DFT results

We ran hybrid DFT (HSE06) on Pb₂(SeO₄)F₂ (C2/c) and found that its computed Eg is 4.57 eV.
When Co₂Pt₂Zn (I4/mmm) is calculated with DFT (r2SCAN), the computed Eg is 0.00 eV.